Simulation summary

TiTaPt2Al4 [Pmm2], neutral Ta-on-Al antisite (site 2 of 4), 32-atom cell, from the pure elements; PET-OMAD-S (machine-learned potential); E_f: 0.22 eV
Ti2MoRh9 [P4/mmm], neutral Rh vacancy (site 3 of 4), 48-atom cell, from the pure elements; r2SCAN+SOC (remark: doubtful: it includes the strain energy of another functional's geometry); E_f: 2.85 eV
KNa2Cu3P2 [R-3m], neutral H interstitial, 32-atom cell, from the pure elements; r²SCAN; E_f: 0.78 eV
Ta2Nb5 [I4/mmm], neutral v_Nb (site 3 of 3), supercell of 35 atoms, under niobium-rich conditions; PET-OMAD-S (machine-learned potential); E_f: 2.65 eV
B4PAsSb2 [I-42m], neutral v_B, 32-atom host supercell, chemical potentials taken from the elemental phases; MACE-MPA-0 (machine-learned potential); E_f: 0.34 eV
YCu11Zn [P-1], neutral B_i, 26-atom host supercell, chemical potentials taken from the elemental phases; GGA-PBEsol; E_f: 1.22 eV
LiAg2SbS4 [I-4], neutral Ag_Sb, 32-atom host supercell, chemical potentials taken from the elemental phases; SevenNet-l3i5 (machine-learned potential); E_f: 3.34 eV
Sc6PtSn2 [P31m], neutral Pt_i, 27-atom host supercell, chemical potentials taken from the elemental phases; r2SCAN-L (remark: doubtful: it includes the strain energy of another functional's geometry); E_f: -0.65 eV
Fr2PtH4 [I4/mmm], neutral v_H, 28-atom host supercell, chemical potentials taken from the elemental phases; GGA-PBEsol; E_f: 1.53 eV
RuSeTe [P2_13], neutral Ru_Te, 24-atom host supercell, chemical potentials taken from the elemental phases; r²SCAN; E_f: 3.23 eV
CaCuO2 [Cmmm], neutral v_Cu (10-fold site), 32-atom host supercell, chemical potentials taken from the elemental phases; r²SCAN; E_f: -0.33 eV
Pt3Se4Te2, neutral Se vacancy (site 1 of 4) in a sheet, 27-atom cell, from the pure elements; HSE (remark: doubtful: it includes the strain energy of another functional's geometry); E_f: 2.13 eV
La6SnBi [P4/mmm], neutral Sn_Bi, 32-atom host supercell, chemical potentials taken from the elemental phases; r2SCAN-L (remark: doubtful: it includes the strain energy of another functional's geometry); E_f: 0.15 eV
MgPdGa [P-6m2], neutral Mg-on-Ga antisite, 36-atom cell, from the pure elements; optB88-vdW (remark: doubtful: it includes the strain energy of another functional's geometry); E_f: 0.23 eV
Ca3SbBr3 [Pm-3m], neutral Br vacancy, 28-atom cell, from the pure elements; LDA (remark: doubtful: it includes the strain energy of another functional's geometry); E_f: 4.77 eV
Sr2Ag3In4Sn [P-4m2], neutral Sr_In (site 1 of 3), 30-atom host supercell, chemical potentials taken from the elemental phases; r2SCAN+SOC (remark: doubtful: it includes the strain energy of another functional's geometry); E_f: 0.79 eV
Zr4NbCN4 [Cm], neutral N interstitial, 30-atom cell, from the pure elements; HSE (remark: doubtful: it includes the strain energy of another functional's geometry); E_f: 2.49 eV
LiSr3Ru2O9 [P-3], neutral v_Ru, 45-atom host supercell, chemical potentials taken from the elemental phases; GGA-PBEsol; E_f: 7.60 eV
Ac2NOCl [P3m1], neutral N_i, 30-atom host supercell, chemical potentials taken from the elemental phases; GGA-PBEsol; E_f: 1.56 eV
LaTiSb2 [P4/nmm], neutral v_Ti, 32-atom host supercell, chemical potentials taken from the elemental phases; HSE (remark: doubtful: it includes the strain energy of another functional's geometry); E_f: 1.28 eV
RhPdO2 [R-3m], neutral Rh vacancy, 28-atom cell, from the pure elements; r²SCAN; E_f: 2.34 eV
YSc2In3N6 [P4/mmm], neutral v_Sc, 48-atom host supercell, chemical potentials taken from the elemental phases; GGA-PBEsol; E_f: 8.38 eV
Mg2Zn2S3Se [Pm], neutral v_S (site 3 of 3), 32-atom host supercell, chemical potentials taken from the elemental phases; r²SCAN; E_f: 4.29 eV
Ti4Zn [I4/mmm], neutral v_Ti (next to 8 Ti and 4 Zn), supercell of 25 atoms, under titanium-rich conditions; PET-MAD-S 1.6 (machine-learned potential) (remark: doubtful: it relaxed to a cell whose proportions differ from the given one's by over 8%); E_f: 1.85 eV
Nb3WVC5 [R3m], neutral Va_C (site 5 of 5), 40-atom host supercell, chemical potentials taken from the elemental phases; HSE (remark: doubtful: it includes the strain energy of another functional's geometry); E_f: -0.83 eV
Fe3PtNi4 [R-3m], neutral Fe vacancy, 32-atom cell, from the pure elements; r²SCAN; E_f: 1.35 eV
VFePt2 [P4/mmm], neutral vanadium on the Fe site, 32-atom host supercell, chemical potentials taken from the elemental phases; GGA-PBEsol (remark: doubtful); E_f: -0.26 eV
ScZnGaAl [Pmmm], neutral Al-on-Ga antisite, 32-atom cell, from the pure elements; PET-OMat-S (machine-learned potential); E_f: 0.11 eV
Cd2Hg2STe3 [Pmm2], neutral v_Hg (next to 4 Te), 32-atom host supercell, chemical potentials taken from the elemental phases; GGA-PBEsol; E_f: 1.73 eV
Mo4NiCuAl10 [Pmmm], neutral v_Mo (site 1 of 3), 32-atom host supercell, chemical potentials taken from the elemental phases; PET-OMat-S (machine-learned potential); E_f: 1.64 eV
VRh2Ga [P4/mmm], neutral Ga_Rh, 32-atom host supercell, chemical potentials taken from the elemental phases; GGA-PBEsol; E_f: 1.02 eV
IrZnGa4 [I4/mcm], neutral Ga_Ir, 24-atom host supercell, chemical potentials taken from the elemental phases; r²SCAN; E_f: 1.79 eV